1. molybdenum (Im$\bar{3}$m, #229), complex of two copper atoms replacing two molybdenum atoms, 108-site supercell, 2.66 Å apart on lattice sites 2.73 Å apart, no shared host neighbours: DFT (r2SCAN) (remark: this method missed its lab check on indium's pairs in Cu and Ag) binding energy of the complex (positive if association is favoured) 0.235 eV
2. Si(OH)$_{3}$-Ge(SiH$_{3}$)$_{3}$ + H2O in water, first intermediate of Si-Ge bond hydrolysis (cluster model of SiGe), 3 further explicit waters, in pure water, associative path; at this point: adduct: B3LYP-D4/C-PCM Si–Ge_LG distance (LG: leaving group) 2.403 angstrom
3. one oxygen atom introduced into the amorphous Ta$_{39}$Al$_{14}$N$_{47}$ structure, in one cell, at the most stable site, with nearby atoms Al 1.74, Ta 2.12, Ta 2.16 Å away, without zero-point energy: PBEsol on rescaled r2SCAN geometries (remark: not checked against measurements; a most stable site has a host atom moved to another place, and a lower one may have been missed; a learned potential made the glass) dissolution energy per atom from gaseous triplet O$_{2}$ at the most stable site -4.38 eV
4. thermally activated atomic layer deposition of Mo$_{5}$Si$_{3}$ on the Si termination of Mo$_{5}$Si$_{3}$(110) by alternating exposure to Mo[N(CH$_{3}$)$_{2}$]4 and then SiH$_{3}$Cl, doses: 10 Pa for 2 s then 100 Pa for 10 s, with 5 s purges: a mean-field microkinetic model on optB88-vdW//rev-vdW-DF2 (worse than guessing on published processes) (remark: this model missed its lab check; growth from the precursor alone may be false; the model has no sink for the precursor's carbon, so any that stays limits growth; saturation is unsure, as dense layers rebuild the surface; self-limited growth, off the film's composition, with solid C favoured; the precursor alone deposits more if its residues can form a compound; not yet steady; growth that counts as self-limited may still rise with the dose) net Mo loading per cycle at T = 400 °C 0.25 atoms/nm², net Si loading per cycle at T = 400 °C 0.49 atoms/nm²
5. dimerized Si(100) (2×1) fully covered by OH/H pairs, one per dimer, with the OH groups in line along one side of the row, C atom (in a molecule with no bond to the surface; bonded to 2 H, O and C) of intact adsorbed SiMe3(OEt), surface concentration Γ = 0.85 nm⁻²: r2SCAN ΔSCF on r2SCAN+rVV10 geometries (remark: its lab check passed, but had no case like this; the surface is metastable, as it has a lower form) C 1s core-level binding energy (CLBE, from the surface's pre-adsorption vacuum level, aligned to one measured peak) 291.79 eV
6. wurtzite-structured Ga$_{0.67}$Sc$_{0.33}$N(0001) thin film with titanium-terminated TiB$_{2}$(0001) top and bottom electrodes shorted together, 8 cation monolayers, ordered supercell with zigzag chains of the less abundant cation, AlB$_{2}$-type TiB$_{2}$ strained to match the film in-plane, single-domain: spin-polarized r2SCAN+rVV10 on geometries relaxed without spin (remark: the same calculation in HSE06 missed its lab check; the electrode is strained by up to 5.3%; an interface reacted; rough, as the potential in the film isn't linear) electron injection barrier at the electrode from which the polarization points away 0.85 eV, Φ$_{n}$ (P pointing toward the interface) 1.25 eV, hole barrier Φ$_{h}$ at the interface with negative bound polarization charge 2.58 eV, hole barrier height for polarization directed toward the interface 2.19 eV
7. rock-salt MgO with 2 Zr for Mg and 4 Li for Mg in 16 formula units, lowest arrangement found, stress-free, space group C2/m: r2SCAN+rVV10 (remark: not checked against measurements) VBM O fraction 0.96, relative contribution of Zr orbitals to the CB edge 0.72, relative contribution of O orbitals to the CB edge 0.26
8. p(2×2)-O on Ru(0001) at a quarter monolayer in hcp hollows, band of the symmetric C-H stretch of CH3 bonded to N (6 modes per cell) at the reacting site after the step Ti(NMe2)4 → Ti(NMe2)3* + NMe2*, cell area 1.0 nm²: DFT (PBEsol) (remark: such values missed their lab check in r2SCAN+rVV10; the product may have lower forms) intensity-weighted harmonic frequency ΣI_iω_i/ΣI_i 2851 cm⁻¹
9. In atom occupying an Ti site in amorphous Ti$_{47}$N$_{33}$O$_{20}$, site-averaged: DFT (r2SCAN) (remark: a learned potential made the glass) q$_{Bader}$(In) 1.25 e, Bader region volume of the In atom 13.4 Å^3, magnetic moment per In atom 0 Bohr magnetons, nearest-neighbor distance of In 2.16 angstrom
10. P63mc 4H-SiC with 2.78% S occupancy of the Si sublattice (1.3×10²¹ cm⁻³), neutral periodic dopants at a hexagonal site (4 C neighbours), undoped r2SCAN lattice, m site symmetry, no spin-orbit: TASK on r2SCAN geometries (remark: not checked against measurements; another form is close in energy, and other methods may prefer it; the conduction band edge is ill-defined) shift of the lowest split CBM level upon doping -1.568 eV, spectral weight of the lowest sublevel of the split CBM 10 %, doping-induced shift of the second-lowest level of the split conduction band edge -0.038 eV, CB-edge spectral weight in the 2nd-lowest split level 29 %, doping-induced shift of the third-lowest sublevel of the split conduction band edge 0.034 eV, share of spectral weight in the third-lowest sublevel of the split CBM 38 %
11. gallium nitride, Mn$_{Ga}$-Be$_{i}$ associate, charge +1, spin 5/2, about Cs symmetry, nucleus: Mn with 4 N at 1.97 to 2.18 Å and 1 Be at 2.28 Å, part of the defect and with the most spin: PBEsol on HSE06 geometries net spin within the atom's Voronoi cell 4.271 electrons
12. gaseous Nb(O)H(OiPr)2⁻, doublet, anion of: hydridodiisopropoxooxoniobium: ωB97X-D3(BJ) θ$_{max}$(O–Nb–O) 119 deg
13. IGZO (P2/m, #10), W$_{In}$-v$_{Zn}$ associate, cation-ordered model, 6-fold O-coordinated In site, mean neighbour distance 2.19 Å, spin moment 0 μB at charge +1 and 1 μB at charge 0: DFT (r2SCAN) (remark: one charge would lose its carrier to a band; from an extrapolated curve; such values missed their lab check) Franck–Condon relaxation energy in charge state 0 after a vertical transition from charge state +1 0.75 eV, dimensionless Huang–Rhys coupling constant S for the defect relaxing in charge state 0 from its charge +1 geometry 17
14. B1 lead selenide, As$_{i}$: hybrid DFT (HSE06) r$_{min}$(As–Se), charge state q = +3 2.46 angstrom, r$_{min}$(As–Se), charge state q = +1 2.54 angstrom, r$_{min}$(As–Se), charge state q = -1 2.32 angstrom
15. dysprosium-doped wurtzite GaN (4.17% of cation sites), zero stress, single Ga$_{46}$Dy$_{2}$N$_{48}$ SQS, homogeneous polarization switching via the nonpolar h-BN-like phase: DFT (LDA) (remark: the same calculation in r2SCAN+rVV10 missed its lab check; real films switch at far lower fields) forward intrinsic coercive field (maximum-slope estimate from the switching path) 39.1 MV/cm, homogeneous-switching coercive field from the path's steepest slope, backward 38.8 MV/cm
16. ZrO$_{2}$ in the polar orthorhombic (Pca2₁) phase with anion-site N (3.12%) and compensating vacancies on 1.56% of the O sites, (001) film at 0% biaxial strain, Zr32O61N2 cell, lowest unconstrained path found for polarization reversal in 32 formula units: DFT (r2SCAN) (remark: not checked against measurements; its saddle is one of uniform reversal) energy barrier for polarization reversal 33.0 meV per formula unit
17. Ge–O bond cleavage in Ge(OH)$_{3}$-OSiH$_{3}$ (a cluster model of SiGe oxide) by HF in aqueous solution, 1 M etchant, no further explicit water, associative pathway, an alternative to the lowest one found: PBE0-D3(BJ)/SMD//B3LYP-D4 (remark: this method missed its lab check) ΔG‡(25 °C, largest rise from reactants or any earlier minimum) 75.5 kJ/mol
18. rutile tin dioxide (P4$_{2}$/mnm, #136), Nb$_{Sn}$-Zn$_{Sn}$ associate, charge 0, spin 1/2, about Cs symmetry, nucleus: Sn with 6 O at 2.01 to 2.08 Å, 4.7 Å from the atom with the most spin: r2SCAN on HSE06 geometries net spin within the atom's Voronoi cell -0.001 electrons
19. reconstructed NH$_{2}$,NH-terminated amorphous Si$_{3}$N$_{4}$ after addition of HF at 3.4 per nm², recoil ejection of SiF(NH2) from the surface, 1.16 nm² cell, 0 K, initial velocity along the outward normal given to the whole SiF(NH$_{2}$) unit, which is anchored by 2 Si-N bonds and whose Si sits 2.02 Å below the top atom: r2SCAN molecular dynamics (remark: not checked against measurements; a learned potential made the glass) estimated asymptotic outward kinetic energy of SiF(NH$_{2}$) for an initial recoil energy of 14.58 eV 0.42 eV, estimated asymptotic outward kinetic energy of SiF(NH$_{2}$) for an initial recoil energy of 15.38 eV 1.84 eV
20. clean ($\bar{1}$11) surface of monoclinic ZrO$_{2}$, recoil ejection of O from the surface, single trajectory, 16.78 eV given to the O on top of the slab (2 O-Zr bonds to the surface), directed 50° off the outward normal along a random unobstructed azimuth, 1.33 nm² lateral cell, 0 K: r2SCAN molecular dynamics upward displacement of the O atom at 5.82 fs 0.52 angstrom, upward displacement of the O atom at 12.09 fs 1.04 angstrom, upward displacement of the O atom at 18.98 fs 1.51 angstrom, upward displacement of the O atom at 28.28 fs 2.01 angstrom, upward displacement of the O atom at 40.44 fs 2.52 angstrom, upward displacement of the O atom at 54.45 fs 3.02 angstrom
21. thermal ALD of CoSi$_{2}$ on Co/Si-terminated CoSi$_{2}$(110) using Co(CH$_{2}$CHCH$_{2}$)(CO)$_{3}$ and then SiH$_{3}$N(CH$_{3}$)$_{2}$, doses: 10 Pa for 2 s then 100 Pa for 10 s, with 5 s purges: a mean-field microkinetic model on RPBE//rev-vdW-DF2 (worse than guessing on published processes) (remark: this model missed its lab check; the model has no sink for the precursor's carbon, so any that stays limits growth; no growth of CoSi2, with solid C favoured; that may be false, as this functional puts deposition too far uphill; not yet steady) net Co loading per cycle at T = 200 °C 0.0072 atoms/nm², net Si loading per cycle at T = 200 °C 0.015 atoms/nm²
22. crystalline BP (F-43m) containing 3.12 Be_B impurities per hundred B sites (1.3×10²¹ cm⁻³), periodic neutral impurities, r2SCAN lattice of the undoped host, spin-orbit coupling neglected: LAK on r2SCAN geometries (remark: not checked against measurements) number of free holes per dopant atom 1
23. an extra W atom in hydrogenated amorphous silicon nitride (SiN:H) with 20% H, charge +2, Fermi level at mid-gap, mean over cells' lowest sites: HSE06 on r2SCAN geometries (remark: not checked against measurements; the glass is a bond-switching model; the glass settled further in some cells) solution energy with a gas-phase W atom as reference -3.52 eV
24. amorphous In-Ga oxide (In:Ga = 1:5), O atom (bonded to 3 Ga; 2.31 Å from the defect) at an O vacancy (charge +2; the missing O was bonded to 4 Ga; nearest metals Ga at 2.1 Å, Ga at 2.3 Å, Ga at 2.4 Å, Ga at 2.7 Å and Ga at 3.1 Å): DFT (r2SCAN) (remark: not checked against measurements; a learned potential made the glass; includes a lasting rearrangement of the glass; without the cell's charged background, about 0.2 eV higher per unit of positive charge; with the core hole its sign may differ) O 1s binding energy shift without final-state effects, relative to the O average in the defect-free film 0.88 eV, defect-induced initial-state shift in the O 1s binding energy of the same atom 0.74 eV